Computed values

- bare wurtzite ZnO(10-10), surface Zn atom (bonded to 3 O, and to Cl of the adsorbate; level with the adsorbate-free surface's top heavy atom; Zn-O 1.94 to 2.08 Å, Zn-adsorbate Cl 2.29 Å) beside reacted HCl (split into Cl (on Zn) and H (on O)), coverage 0.75 per nm²: HSE06 ΔSCF on r²SCAN+rVV10 geometries (remark: its lab check passed, but had no case like this; its calibration, in a metal, may not carry over; other products may be lower) Zn 2p3/2 binding energy (referenced to the vacuum level of the adsorbate-free surface, calibrated to one measured line) 1027.08 eV
- hydroxylated rutile SnO2(110), with 4.7 terminal OH and 4.7 bridging OH per nm², Zn atom (in HOZn; bonded to O, and to 2 O of the surface) of the adsorbed product of the step O-ZnEt* + H2O → O-Zn(OH)* + C2H6 (earlier: ZnEt2 binds at O-H and loses Et as C2H6), coverage 0.78 per nm²: HSE06 ΔSCF on r²SCAN+rVV10 geometries (remark: its lab check passed, but had no case like this; its calibration, in a metal, may not carry over; the product may have lower forms) Zn 2p3/2 binding energy (referenced to the vacuum level of the adsorbate-free surface, calibrated to one measured line) 1027.62 eV
- InGaZnO4 (amorphous, 6.9 surface OH per nm²), surface Zn atom (bonded to 4 O; 2.6 Å below the adsorbate-free surface's top heavy atom) beside intact adsorbed (3-dimethylaminopropyl)dimethylindium, θ = 0.86 nm⁻²: r²SCAN ΔSCF on r²SCAN+rVV10 geometries (remark: its lab check passed, but had no case like this; one small patch, and a learned potential made the glass; the surface is metastable, as it has a lower form; partly dissociated, with a bond stretched by over 18%; its calibration, in a metal, may not carry over; a bond of the surface opens) Zn 2p3/2 binding energy (referenced to the vacuum level of the adsorbate-free surface, calibrated to one measured line) 1025.78 eV
- bare, unpassivated (111) Cu2O, Zn atom (in C2H5Zn; bonded to C, and to 2 O and Cu of the surface) of reacted ZnEt2 (split into C2H5Zn (on Cu and O) and C2H5O (with O from the slab, with no bond to the surface)), θ = 0.81 nm⁻²: r²SCAN ΔSCF on r²SCAN+rVV10 geometries (remark: its lab check passed, but had no case like this; another termination may be more stable; the surface is metastable, as it has a lower form; includes a rearrangement of the slab; its calibration, in a metal, may not carry over; other products may be lower) Zn 2p3/2 binding energy (referenced to the vacuum level of the adsorbate-free surface, calibrated to one measured line) 1026.99 eV
- β-Si3N4(0001) with 6.0 OH and 6.0 NH per nm², Zn atom (in C2H5Zn; bonded to C, and to O of the surface) of the adsorbed product of the step O-H* + ZnEt2 → O-ZnEt* + C2H6, coverage 0.67 per nm²: HSE06 ΔSCF on r²SCAN+rVV10 geometries (remark: its lab check passed, but had no case like this; the surface is metastable, as it has a lower form; its calibration, in a metal, may not carry over; the product may have lower forms) Zn 2p3/2 binding energy (referenced to the vacuum level of the adsorbate-free surface, calibrated to one measured line) 1028.59 eV
- bare Co(0001) slab, Zn atom (bonded to 3 Co of the surface) of the adsorbed product of the step ZnEt* → Zn* + Et* (earlier: ZnEt2 dissociates at its bond to Et), θ = 1.19 nm⁻²: RPBE ΔSCF on r²SCAN+rVV10 geometries (remark: its lab check passed, but had no case like this; its calibration, in a metal, may not carry over; the product may have lower forms) binding energy of the Zn 2p3/2 photoemission line (zero at the Fermi level, calibrated using one measured line) 1021.29 eV